Computed values

compound & case & theory & remark & tilt of the tails from the surface normal [degrees] \\
\hline
bare Ir(111) & ordered monolayer of the thiol C4H10S (R-SH → RS* + ½ H2, R = butyl), 5.24 molecules per nm², 1 per cell & rev-vdW-DF2 & this kind of calculation missed its lab check; such tilts were far too large & 2 \\
pristine Cu(100) & ordered monolayer of the sulfonic acid C12H26O3S (R-SO3H → RSO3* + ½ H2, R = dodecyl), 3.94 molecules per square nanometre, with 1 in the computational cell & rev-vdW-DF2 & this kind of calculation missed its lab check; such tilts were far too large & 43 \\